Simulation summary

Formula & Symmetry & System & Functional & Remark & Result \\
\hline
diffusion of the pair of substitutional As and a vacancy on Si sites along the (113) twin boundary in C54 TiSi2 & - & with a the shortest axis and c the longest & RPBE & not checked against measurements & segregation energy of the defect from the TiSi$_2$ lattice interior (negative = trapped at the boundary) -1.70 eV \\
reaction SiH$_2$I$_2$* → SiH$_2$I* + I* on Si-terminated CoSi$_2$(111) precovered with 3.4 acac per nm² & - & 1.49 nm² cell, acac: acetylacetonate & rev-vdW-DF2 & this method missed its lab check on clean surfaces' barriers; the layer has a lower arrangement that the search missed; the surface itself rearranges; counts from the reactant's rearranged layer; the top may be too high, as its layer is in a higher form than the reactant's; the barrier may be too low, as DFT didn't follow the whole path; a lower path may have been missed & transition-state energy relative to the gas-phase reactant 0.43 eV \\
a shorted capacitor of polar (Pca21) ZrO2 (001) between Ti-ended TiN(111) electrodes & - & 8 cation planes thick, rock-salt TiN strained to fit the film, abrupt single-domain model, polarization counted from cubic fluorite, with 1/2 N added for each outermost cation at its top interface, polarized toward the top interface & r2SCAN+rVV10 & not checked against measurements; a band edge is near the Fermi level in r2SCAN+rVV10, so carriers may spill into the film in the reference capacitor; electrons in the film probably pin an interface's barrier in the reference capacitor & n-type Schottky barrier shift at the top interface with respect to the stoichiometric case 0.26 eV \\
the reaction C2* → 2 C* on Al-terminated D023-ZrAl3(110) & - & - & r2SCAN+rVV10//rev-vdW-DF2 & the same calculation in rev-vdW-DF2 missed its lab check & activation energy from the adsorbed reactant 1.71 eV \\
3C-GaP & - & substitutional Zr impurity at the Ga site, net spin 1 μB at charge 0 and 2 μB at charge -1 & r2SCAN + one-dimensional multiphonon theory with HSE06 coupling & other routes probably dominate; such values missed their lab check badly, and real capture can be far faster & electron capture cross-section σ$_n$ at 300 K via direct multiphonon emission, defect charge q = 0 before capture 1.9e-16 cm² \\
hydroxylated hexagonal La2O3(0001), with 10.0 OH per nm² & - & N atom (in C7H12HfNO; bonded to 2 C and Hf, and to La of the surface) of the adsorbed product of the step O-Hf(C5H5)(NMe2)2* + H2O → O-Hf(C5H5)(NMe2)(OH)* + HNMe2 (earlier: HfCp(NMe2)3 binds at O-H and loses NMe2 as HNMe2), coverage 0.83 per nm² & r2SCAN on r2SCAN+rVV10 geometries & one of several forms of this termination; the surface is metastable, as it has a lower form; the product may have lower forms; a little less sure, as it converged slowly & Bader charge on N in the core-hole state, including the charge of the hole -1.20 e; extra electrons in the adsorbate's Bader volumes with the core hole relative to the ground state (overestimate of charge transfer) 0.19 \\
ZrSiO4 & I41/amd & F on O's site next to interstitial H, charge -1, spin 1/2, about C1 symmetry, nucleus: O with 1 Si at 1.65 Å and 2 Zr at 2.17 to 2.25 Å, 4.49 Å from the atom with the most spin & PBEsol on HSE06 geometries & - & ¹⁷O Fermi contact term -6.70 MHz; uniaxial hyperfine constant b of the oxygen-17 nucleus (A∥ = a + 2b) -0.22 MHz; Voronoi atomic spin population ρ 0.001 electrons \\
AbbA BcA-stacked HfSSe/GaSe heterobilayer with HfSSe on top (Se-Hf-S from the bottom) & - & sites lettered from the bottom, anions in capitals, strained to a common lattice & optB86b-vdW & not checked against measurements & electrostatic potential offset between vacuum plateaus (top minus bottom) -33.4 mV; wavenumber of the rigid-layer shear mode 14.2 cm^-1; interlayer breathing frequency ω$_{LB}$ in the rigid-layer model 27.6 cm^-1 \\
Cu & Fm$\bar{3}$m & Zr_Cu–S_Cu defect pair, 108-site supercell, 2.56 Å apart, on lattice sites 2.53 Å apart, sharing no host neighbours & PBEsol on rescaled r2SCAN geometries & the same calculation in r2SCAN missed its lab check on indium's pairs in Cu and Ag & binding energy E$_b$ (positive values indicate an attractive interaction) 0.466 eV \\
non-crystalline Ga-Zn oxide of metal composition Ga:Zn = 5:1 & - & O atom (bonded to 2 Ga and 1 Zn; 3.16 Å from the defect) at an O vacancy holding one H (charge -1; as H on metal; the missing O was bonded to 3 Ga; nearest metals Ga at 1.6 Å, Ga at 1.7 Å, Ga at 2.1 Å, Ga at 3.2 Å and Ga at 3.6 Å) & r2SCAN meta-GGA & such values missed their lab check; a learned potential made the glass; metals trap two of the electrons & C_Q (e²qQ/h) of ¹⁷O 4.43 MHz; asymmetry η$_Q$ of the quadrupole coupling tensor 0.34 \\
TiC & Fm$\bar{3}$m & interstitial Cl, Cl takes a site of C and pushes that atom out, under 1 bar each of HCl and H2, if no compound forms & PBEsol on rescaled r2SCAN geometries & not checked against measurements; the lowest interstitial has a host atom off its site, which may take a high barrier to reach & common logarithm of the equilibrium Cl-to-host atom ratio in solid solution at 100 °C -62.1; common logarithm of the equilibrium Cl-to-host atom ratio in solid solution at 400 °C -36.3; common logarithm of the equilibrium Cl-to-host atom ratio in solid solution at 800 °C -24.3 \\
C on O's site near the interface of amorphous Al2O3 on amorphous InGaZn4O7 & - & 6.6 Å into the amorphous InGaZn4O7 from interface 1 & HSE06 hybrid DFT & one site in one model; the glass itself may hold the carrier; includes a wider rearrangement of the stack; an unsure charge correction; this method missed its lab check & E$_t$ − E$_v$ (+4/+2), a-InGaZn$_4$O$_7$ 2.20 eV \\